Simulation summary

Within r2SCAN+rVV10//rev-vdW-DF2, ZnI2(a) → ZnI(a) + I(a) on the Mo(110) facet (remark: the same calculation in rev-vdW-DF2 missed its lab check; a bond is so stretched that an adsorbate may be little more than its pieces) is found to have an intrinsic activation energy of the surface step, from the adsorbed reactant of 0.04 eV. the gas-phase reaction CH3CH2NH2 → C2H5 + NH2 was studied in ωB97M-V//PBE0-D3(BJ) (remark: not checked against measurements), where its reaction enthalpy at 298 K equals 356.3 kJ/mol. WH3(O)F + AlH3 → WH4(O) + AlH2F (gas-phase ligand exchange) was studied in CCSD(T)//ωB97X-D3(BJ) (remark: not checked against measurements), where its enthalpy of reaction at 298 K equals 5.8 kJ/mol. An ordered monolayer of the carboxylic acid C19H38O2 (R-COOH → RCOO* + H*, R = octadecyl, H* on a surface anion) on pristine GaN(10-10) (3.04 molecules/nm², 1 per cell) was studied in optB88-vdW on rev-vdW-DF2 geometries (remark: this kind of calculation missed its lab check; such changes were mostly too negative), where its Φ_coated − Φ_uncoated (step in E_vac at zero band bending) equals -1.28 eV. Within DFT-r2SCAN, a Zn atom (bonded to 4 O; 2.46 Å from the defect) at interstitial H (charge -1; as a hydroxyl; nearest metals Zn at 2.4 Å, Zn at 2.5 Å, Zn at 2.6 Å, Zn at 2.7 Å and In at 2.8 Å) in amorphous In-Ga-Zn-O (In:Ga:Zn = 1:1:2) (remark: such values missed their lab check; a learned potential made the glass; it may ionize in a larger cell; metals trap two of the electrons, and in HSE06 such forms are almost never as stable as charge +1) is found to have a zinc-67 quadrupolar coupling C_Q of -25.4 MHz and a quadrupole asymmetry parameter η of 0.53. Within rev-vdW-DF2, the transition state for diffusion of C into the N-terminated ε-TaN(10-11) surface (1.2 C/nm², most stable surface site ↔ most stable subsurface site within the top 2.15 Å) (remark: rough, as the saddle is mainly a motion of other atoms) is found to have a lower frequency of the two C modes orthogonal to the reaction coordinate in a rigid host of 492 cm^-1 and a C local vibrational mode (LVM) frequency, higher of two normal to the migration path, host frozen of 909 cm^-1. The reaction Al* + 3 HCl(g) + 2 THF(g) → Al vacancy holding 3 H + AlCl3(THF)2(g) at a top Al atom (originally bonded to 3 O) on clean α-Al2O3(0001) (lateral cell area of 1.37 nm²) was studied in r2SCAN+rVV10 (remark: not checked against measurements), where its overall ΔE per removed atom equals -3.78 eV. Within harmonic transition-state theory on RPBE//rev-vdW-DF2, *SiBrI3 → *SiI3 + *Br on Mo5Si3(110) (Si-terminated) is found to have a lg(k_fwd/s⁻¹) at 200 °C of 7.6, a lg(k_fwd/s⁻¹) at 300 °C of 8.5, a lg(k_fwd/s⁻¹) at 400 °C of 9.1, a log10 of the reverse rate constant in s⁻¹ at 300 °C, per site at unit coverages of 6.2 and a common logarithm of the reaction probability per molecule striking the surface from the gas at 300 °C of -3.9. Within DFT-r2SCAN, an O atom (neighbours In at 2.07 Å (which has 5 O), In at 2.21 Å (6 O), In at 2.26 Å (6 O), In at 2.51 Å (5 O); 2.67 Å from the defect) at an O vacancy (charge 0; the missing O was bonded to 4 In; nearest metals In at 1.4 Å, In at 2.0 Å, In at 2.4 Å, In at 2.5 Å and Zn at 3.3 Å) in amorphous In-Zn oxide (In:Zn = 1:1) (remark: such values missed their lab check; a learned potential made the glass) is found to have a C_Q(¹⁷O) of -2.71 MHz and a quadrupole asymmetry parameter η of 0.46. Within HISS, V_Si near the SiO2/Si0.25Ge0.75(001) interface (Si0.25Ge0.75 strain-relaxed) (8.0 Å deep in Si0.25Ge0.75 from interface 1, site coordinated by 3 Ge and 1 Si) (remark: one site in one model; includes a wider rearrangement of the stack; not converged with the cell's size; the same calculation in HSE06 missed its lab check) is found to have an effective Hubbard correlation energy U of the defect at charge -1 of 0.27 eV, an effective Hubbard correlation energy U of the defect at charge -2 of 0.38 eV and an effective Hubbard correlation energy U of the defect at charge -3 of 0.39 eV. Within TASK, a Si vacancy defect near the (001) Si/Al2O3 interface (3.0 Å into the Si from interface 2, the lower (001) face of Si against Al2O3, at a site bonded to 4 Si) (remark: one site in one model; one charge is only metastable; a nearby site is lower; a lower state of another sort isn't counted; the same calculation in HSE06 missed its lab check) is found to have a (+2/+1) charge transition level above the Si VBM of -0.53 eV. the gas-phase abstraction Al(CH3CH(CH3)O)(CH3)2 + Cl → Al(CH3CH(CH3)O)(CH2)(CH3) + HCl was studied in ωB97X-D3(BJ), where its internuclear separation of the reacting C–H bond in the first reactant equals 1.10 Å, its Mayer bond order (MBO) of the reactive C–H bond in the first reactant equals 0.93, its Hirshfeld charge of Al in the first reactant equals 0.61 e and its Hirshfeld atomic charge of the carbon at the reaction centre in the first reactant equals -0.31 e. The V_Si–C complex in tetragonal WSi2 (No. 139) (C adjacent to 1 Si and 4 W) was studied in DFT-r2SCAN, where its C vibrational energy ħω (lowest of three modes, frozen host lattice) equals 38 meV, its intermediate ħω of the three localized C modes in a rigid host lattice equals 47 meV and its highest vibrational mode energy ħω of C (host atoms fixed) equals 47 meV. A C atom (in C2H6Al; bonded to 3 H and Al; C-Al 2.02 Å) of reacted AlMe3 (split into C2H6Al (on O) and CH3 (on Zn)) on hydroxylated wurtzite ZnO(0001) surface with 5.6 OH per nm² in bridge sites (adsorption density 0.92 nm⁻²) was studied in r2SCAN ΔSCF on r2SCAN+rVV10 geometries (remark: not checked against measurements; the slab has an unscreened polarization field; other products may be lower), where its C 1s core-electron binding energy shift (ΔCEBE) relative to C attached to 3 H and Al in an isolated Al(CH3)3 molecule equals -2.79 eV, its initial-state contribution to ΔEB(C 1s), referenced to the C site with one Al and 3 H neighbors in Al(CH3)3(g) equals -1.23 eV and its C 1s CLS final-state contribution (ref. C bonded to 3 H and Al, gaseous TMA) equals -1.56 eV. Within HSE06 (relaxed in HSE06), the Cl dopant at the O site of amorphous Ga-Zn-O with cation ratio Ga:Zn = 1:1 (mean value over the sites) (remark: a learned potential made the glass; not checked against measurements) is found to have a Fermi level, counted upwards from the conduction band minimum, at which the ion takes two electrons and parts into a neutral O vacancy and a distant ion (charge +1) of 0.03 eV. Within RPBE, Pt diffusion along the coincidence interface of Cu(111) with N-terminated TiN(111) (matched at 4:3 surface cells, rotated by 30°, TiN strained by -2.4% and -2.4%) (remark: the same calculation in r2SCAN missed its lab check; an idealized interface) is found to have an E_seg relative to the most stable bulk Cu site (negative = bound) of -0.03 eV. a single Co adatom on Co(0001) with a quarter monolayer of O was studied in r2SCAN+rVV10 (remark: this method missed its lab check on metal adatoms; the added element's arrangement is assumed), where its adatom adsorption energy E_ads (gas-phase atom as zero, negative if bound) equals -4.119 eV. Within DD-RSH-CAM + a hydrogenic model with r2SCAN's band mass, interstitial Mg in Ga7AlAs8 (F-43m) (an ordered alloy) (remark: a lower state may be missing; spin-orbit coupling matters here, and is left out; this method missed its lab check) is found to have a (2+/+) level relative to the valence band maximum of 1.68 eV, a (2+/+) level's depth below the conduction band minimum of 0.03 eV, a (+/0) level relative to the valence band maximum of 1.71 eV and a (+/0) level's depth below the conduction band minimum of 0.00 eV. A Ta atom (in C10H31N5Ta; bonded to 5 N, and to O of the surface) of reacted Ta(NMe2)5 (turned into C10H31N5Ta (with H from the slab, on O)) on TiO2(001) (anatase, hydroxylated, terminal OH at 4.7 nm⁻²) (adsorption density 0.78 nm⁻²) was studied in PBEsol ΔSCF on r2SCAN+rVV10 geometries (remark: not checked against measurements; the real surface's full reconstruction is left out; other products may be lower; less sure for a transition metal in a compound), where its ΔEB(Ta 4f7/2) relative to Ta bonded to 5 N in gas-phase PDMAT equals 0.42 eV. A Hf atom (in C8H25HfN4; bonded to 4 N, and to 2 O of the surface) of reacted Hf(NMe2)4 (split into C6H18HfN3 (on O) and C2H7N (with H from the slab, with no bond to the surface)) on AlN(10-10) with 1 ML of OH on Al and 1 ML of H on N (1 ML = one per top-layer atom of that element) (adsorption density 1.08 nm⁻²) was studied in r2SCAN ΔSCF on r2SCAN+rVV10 geometries (remark: not checked against measurements; the surface is metastable, as it has a lower form; other products may be lower; less sure for a transition metal in a compound), where its Hf 4f7/2 binding energy shift relative to Hf bonded to 4 N in gas-phase Hf(NMe2)4 equals -0.58 eV, its Hf 4f7/2 ΔBE (initial state) relative to Hf bonded to 4 N in gaseous tetrakis(dimethylamino)hafnium equals 0.25 eV and its final-state effect on the Hf 4f7/2 core-level binding-energy shift relative to Hf bonded to 4 N in gas-phase tetrakis(dimethylamido)hafnium (TDMAH) equals -0.83 eV. Within ωB97X-D3(BJ), the gas-phase ligand exchange Pt(CH2CHCH2)2 + Ga(CH3)3 → Pt(CH2CHCH2)(CH3) + Ga(CH2CHCH2)(CH3)2 is found to have an internuclear separation of the reacting Pt–C bond in the first reactant of 2.11 Å, a Mayer bond order (MBO) of the reactive Pt–C bond in the first reactant of 1.77, a Hirshfeld charge of Pt in the first reactant of 0.27 e, a length of the reacting Ga–C bond in the second reactant of 1.97 Å, a Mayer bond order of the reacting Ga-C bond in the second reactant of 1.03 and a Hirshfeld atomic charge q(Ga) in the second reactant of 0.52 e. 4H-SiC (P63mc) with a substitutional Be concentration of 3.0×10²¹/cm³ (6.25% of Si lattice sites) (periodic supercell, dopant charge state q = 0, h site next to 4 C, undoped r2SCAN cell parameters, site point group 3m, SOC not included) was studied in HSE06 on r2SCAN geometries (remark: not checked against measurements; another form is close in energy, and other methods may prefer it; its carriers are neither clearly free nor bound; the valence band edge is ill-defined), where its calculated average position of the impurity-derived gap band with respect to the valence band top equals 0.38 eV, its calculated minimum energy E_min of the impurity-derived gap states (vs. VBM) equals -0.30 eV, its calculated E_top − E_VBM for the impurity band in the gap equals 0.86 eV, its filling fraction of the dopant-induced band in the gap equals 22 %, its degree of localisation on Be of the impurity band in the gap equals 10 % and its proportion of the impurity-induced gap states on the beryllium atom's nearest neighbours equals 59 %. the gas-phase conversion of Mo(OH)2Cl3 to Mo(OH)3Cl2 via protonolysis by H2O with release of HCl was studied in transition-state theory with Eckart tunneling on ωB97M-V//ωB97X-D3(BJ) (remark: this method missed its lab check on rates), where its decadic logarithm of the fraction of reactive collisions in the infinite-pressure limit at 100 °C equals -6.6, its decadic logarithm of the fraction of reactive collisions in the infinite-pressure limit at 200 °C equals -6.2, its decadic logarithm of the fraction of reactive collisions in the infinite-pressure limit at 300 °C equals -6.0 and its decadic logarithm of the fraction of reactive collisions in the infinite-pressure limit at 400 °C equals -5.8. Within DFT-r2SCAN, the recoil ejection of Cl from the surface of a-Si3N4 with NH2 and NH (reconstructed) + 0.9 HCl nm⁻² (primary knock-on atom Cl, 0.42 Å deeper than the outermost atom, 1 Cl–Si bond to the slab, directed along the normal toward vacuum, 1.16 nm² cell, 0 K) (remark: a learned potential made the glass) is found to have a bond length d_Cl–Si to the substrate before the impulse of 2.08 Å, an initial Bader charge of the Cl recoil atom of -0.79 e and an average QTAIM charge of the Si atoms directly bonded to it before the impulse of 3.03 e. Within r2SCAN+rVV10//rev-vdW-DF2, the reaction Hf(CpH)Cl2* → HfCl2* + CpH* on Hf/N-terminated HfN(100) (remark: the same calculation in rev-vdW-DF2 missed its lab check; only an estimate, as no saddle converged) is found to have an intrinsic activation energy of the surface step, from the adsorbed reactant of 0.94 eV. The reaction O-Si(SiCl3)Cl2* + N2H4 → O-Si(SiCl3)Cl(NHNH2)* + HCl (co-reactant's ligand exchange; following O-H* + Si2Cl6 → O-Si(SiCl3)Cl2* + HCl; the grafted Si is bonded to one O of the surface; SiCl3 = trichlorosilyl) on α-cristobalite SiO2(101) surface with 4.9 single silanol groups/nm² (periodic cell with a 1.63 nm² cross section) was studied in r2SCAN+rVV10, where its zero-point correction to the adsorption energy of the unreacted molecule equals 0.12 eV and its ΔZPE (separated reactants → separated products) equals -0.09 eV. Within rev-vdW-DF2//r2SCAN+rVV10, the reaction Zr(tfac)2* + F* + Htfac(g) → Zr(tfac)3* + HF(g) (tfac = trifluoroacetylacetonate) at the added Zr atom (originally bonded to 6 F) on β-ZrF4(100) with one added ZrF4 unit (lateral cell area of 1.54 nm²) (remark: not checked against measurements; crowded by its periodic images) is found to have a reaction energy of ligand uptake of 0.03 eV. Within LAK on r2SCAN geometries, an O atom (bonded to 4 Zn; 2.71 Å from the defect) at an O vacancy holding one H (charge +1; as H on metal; the missing O was bonded to 1 Ga and 3 Zn; nearest metals Zn at 1.8 Å, Zn at 1.8 Å, Zn at 2.7 Å, Zn at 2.9 Å and Ga at 2.9 Å) in amorphous In-Ga-Zn oxide (In:Ga:Zn = 1:3:6) (remark: such values missed their lab check; a learned potential made the glass; includes a lasting rearrangement of the glass; the sign means little, as η is near 1) is found to have a C_Q(¹⁷O) of 2.50 MHz. Within DFT-r2SCAN, an O atom (bonded to 3 In and 1 Ga; 3.43 Å from the defect) at an O vacancy holding one H (charge -1; as H on metal; the missing O was bonded to 3 In and 1 Ga; nearest metals In at 1.9 Å, In at 2.0 Å, Ga at 2.1 Å, In at 2.7 Å and Ga at 3.7 Å) in amorphous In-Ga oxide (In:Ga = 3:1) (remark: not checked against measurements; a learned potential made the glass; it may ionize in a larger cell; metals trap two of the electrons, and in HSE06 such forms are almost never as stable as charge +1; without the cell's charged background, about 0.2 eV higher per unit of positive charge; with the core hole its sign may differ) is found to have an initial-state O 1s core-level binding energy shift relative to the O average in the defect-free film of 0.34 eV and a defect-induced initial-state shift in the O 1s binding energy of the same atom of 0.05 eV. Within DFT-HSE06, Rh_Ga in beta-Ga2O3 (No. 12) (6-coordinate Ga site, mean Ga–O bond length 2.00 Å, spin-only moments 1 μB (charge +1) and 0 μB (charge 0)) (remark: the host also self-traps holes; such barriers missed their lab check, and real ones can be far lower) is found to have a classical activation energy for hole capture at charge 0, from the CC diagram of 0.21 eV and a Marcus barrier height for hole trapping at the defect with charge 0 of 0.19 eV. A Zn atom (bonded to 4 O; 2.52 Å from the defect) at an O vacancy holding two H (charge +2; as one H on metal and a hydroxyl; the missing O was bonded to 1 Ga and 3 Zn; nearest metals Ga at 1.7 Å, Zn at 2.3 Å, Zn at 2.8 Å, Zn at 3.0 Å and Zn at 3.4 Å) in amorphous Ga-Zn mixed oxide with a molar Ga-to-Zn ratio of 1:2 was studied in LAK on r2SCAN geometries (remark: such values missed their lab check; a learned potential made the glass), where its zinc-67 quadrupolar coupling C_Q equals -19.4 MHz. N2H4* → NH2NH* + H* on Cp-precovered Rh(211) (1.7 Cp/nm²) (simulation cell of 1.78 nm² in the surface plane) was studied in rev-vdW-DF2 (remark: the search may have missed a lower arrangement of the layer), where its breaking N-H bond distance at the TS equals 1.57 Å, its transition-state imaginary-mode wavenumber with immobile slab atoms, sign dropped equals 828 cm^-1, its net QTAIM charge on the adsorbate in the transition state equals -0.05 e and its ZPE(TS) − ZPE(reactant state) equals -0.25 eV.